First-principles data

compound  symmetry  case  theory  remark  result  expt.
Hf2SSe3  Pmn21  sheet, 2 layers  optB88-vdW  doubtful  ionization energy 5.82 eV  -
double perovskite Ca$_2$NiWO$_6$  -  -  optPBE-vdW  -  calculated widest gap near the Fermi level 0.914 eV; calculated gap between filled and empty levels 0.914 eV  -
strontium calcium oxide SrCa$_2$O$_3$  #164  -  r2SCAN meta-GGA  -  lattice constant a 3.484 Å; lattice constant c 8.555 Å; density 3.985 g/cm³; mean distance to the nearest neighbour 2.450 Å; mean distance from Sr to its 6 nearest neighbours 2.533 Å  -
Ta-W-Ir compound Ta$_4$W$_3$Ir  #47  hafnium-for-tantalum substitution (next to 8 W), with 12.5% hafnium  HSE06 hybrid DFT  -  density of states within about 0.4 eV of the Fermi level 0.439 states/eV per atom  -
cesium aluminum telluride CsAlTe$_2$  #15  (100) surface, film thickness 11.1 Å  HSE06 hybrid DFT  -  electron affinity 2.48 eV  -
Sc-Sn-Bi compound Sc$_2$Sn$_3$Bi  #141  antimony-for-tin substitution (next to 2 Bi, 6 Sc and 4 Sn), 1 out of 12  r²SCAN+rVV10+SOC  doubtful: it includes the strain energy of another functional's geometry  substitution energy -0.18 eV  -
K$_3$CaHP$_2$O$_8$  #12  arsenic-for-phosphorus substitution, 1 out of 8  r2SCAN meta-GGA  -  lattice constant a 9.920 Å; lattice constant b 5.746 Å; lattice constant c 7.431 Å; mean distance from the doped site to its 4 nearest neighbours 1.687 Å; change in volume per atom 1.263 %  -
Hf$_4$GeC$_2$S  #187  neutral hafnium vacancy defect (site 2 of 2), 32-atom supercell, elemental reference states  rMS-RPBEl  doubtful: it includes the strain energy of another functional's geometry  formation energy 4.77 eV  -
Sn3ZnO4  Amm2  sheet, 3 layers  DFT-LDA  doubtful  ionization energy 4.34 eV  -
YRh2Zn4  P42/mnm  (001) surface, 10.3 Å film  r2SCAN meta-GGA  -  work function 4.17 eV  -
Sb4SiS8  F-43m  -  PBEsol+D3  -  mean electron effective mass 0.31 m_e  -
In$_2$GaAs$_2$Sb(10$\bar{1}$0)  #164  film thickness 6.8 Å  v2-sregTM  doubtful  density of states within about 0.2 eV of the Fermi level 0.408 states/eV per atom  -
1T-TiS2  P-3m1  Ni substituting for Ti, 1 in 9  r²SCAN+rVV10  -  lattice constant a 3.393 Å; lattice constant c 5.755 Å; mean distance from the doped site to its 6 nearest neighbours 2.307 Å; change in volume per atom -0.791 %  -
Pd-In compound Pd$_3$In  #59  mercury-for-indium substitution, 1 out of 8  r²SCAN+rVV10  -  density of states within about 0.4 eV of the Fermi level 0.483 states/eV per atom  -
BSe (boron monoselenide)  -  neutral boron-on-selenium antisite defect in a sheet, supercell of 36 atoms  LAK  doubtful  work function 5.84 eV  -
cinnabar-phase cadmium telluride  -  bismuth-for-cadmium substitution, 1 out of 12  optB88-vdW  doubtful: it includes the strain energy of another functional's geometry  substitution energy 0.57 eV  -
Ga$_6$N$_5$P  #146  -  HSE06 hybrid DFT  -  calculated widest gap near the Fermi level 2.296 eV; calculated gap between filled and empty levels 2.296 eV  -
palladium gold tin antimonide Pd$_3$AuSn$_2$Sb$_6$  #148  -  DFT (PBEsol)  -  density of states within about 0.4 eV of the Fermi level 0.442 states/eV per atom  -
Mg2NiIn8  P4/mmm  neutral B interstitial, 33-atom cell  r2SCAN meta-GGA  -  density of states within about 0.4 eV of the Fermi level 0.394 states/eV per atom  -
RuSbAs(010)  #14  film thickness 16.1 Å  r2SCAN meta-GGA  -  electron affinity 4.82 eV  -
Pt-Pd-Ni compound PtPdNi$_2$  #160  (11$\bar{2}$0) surface, film thickness 6.7 Å  DFT (PBEsol)  -  work function 4.82 eV  -
B2 CoAl  Pm-3m  Cd substituting for Al, 1 in 16  rev-vdW-DF2  -  density of states within about 0.4 eV of the Fermi level 0.470 states/eV per atom  -
chalcostibite copper antimony disulfide  -  platinum-for-copper substitution, 1 out of 8  r2SCAN meta-GGA  -  calculated widest gap near the Fermi level 0.545 eV; calculated gap between filled and empty levels 0.000 eV  undoped CuSbS2 (Pnma): band gap = 1.5 eV (approximate)
TiNb15  Pm-3m  neutral Nb vacancy (site 3 of 4), 32-atom cell, Ti-rich  DFT (PBEsol)  -  formation energy 2.55 eV  -